Computed values

Formula  Symmetry  Theory  Remark  E_form [eV atom⁻¹]  experiment
Ag2HgSiO4  Pmn21  r2SCAN+D3(BJ)  doubtful: it includes the strain energy of another functional's geometry  -1.25  -
Ga2AlPSb2  Imm2  PET-OMat-S (machine-learned potential)  -  -0.23  -
NbMo5Ir2  P-4m2  r²SCAN  -  -0.16  -
SrSbAs2  C2/m  GGA-PBEsol  -  -0.50  -
Ga2Ta3B2  Immm  GAM  -  -0.29  -
Ti2TaIr  P42/mmc  r2SCAN+rVV10+SOC  -  -0.61  -
Pt4RhFe  Amm2  LDA  doubtful: it includes the strain energy of another functional's geometry  -0.03  -
SnZn2Cs4Si  Amm2  SCAN  -  -0.16  -
Ag5H4F  R-3m  PBEsol+D3(BJ)  doubtful: it includes the strain energy of another functional's geometry  0.03  -
NiPtBaAs2  I-4m2  AM05  -  -0.66  -
WC-type TaC  -  SCAN  -  -0.20  TaC (Fm-3m): formation enthalpy -146.5 kJ/mol (298 K)
AgKC2  P4/mmm  r²SCAN  -  0.26  -